(101)-oriented BMnSi surface (P2_1/m, no. 11)
functional: r2SCAN meta-GGA
surface energy per unit area: 2.25 J/m2

Dy3In5O12 (Ia-3d, no. 230)
functional: HSE06+D3
mass density: 7.81 g/cm³
energy relative to the most stable decomposition products: 99 meV/atom